formula	symmetry	method	result
Y6NiGe2	P-62m	DFT (r2SCAN)	C33 81.82 GPa; C44 43.66 GPa; Poisson's ratio (Hill) 0.327; polycrystalline P-wave velocity 4.227 km/s; transverse sound velocity vt of the polycrystalline aggregate 2.143 km/s; Debye temperature derived from elastic moduli 244.2 K
WCoGe2Si2	P4/mmm	hybrid DFT (HSE06)	C33 403.7 GPa; C44 93.31 GPa; Poisson's ratio (Hill) 0.249
BaRuRhP2	I-4m2	DFT (PBEsol)	C33 119.7 GPa; C44 34.97 GPa; Poisson's ratio (Hill) 0.264; polycrystalline P-wave velocity 5.031 km/s; transverse sound velocity vt of the polycrystalline aggregate 2.849 km/s; Debye temperature derived from elastic moduli 351.6 K
HfMoSi	P-62m	DFT (PBEsol)	C33 262.0 GPa; C44 118.0 GPa; Poisson's ratio (Hill) 0.290; polycrystalline P-wave velocity 5.585 km/s; transverse sound velocity vt of the polycrystalline aggregate 3.038 km/s; Debye temperature derived from elastic moduli 399.3 K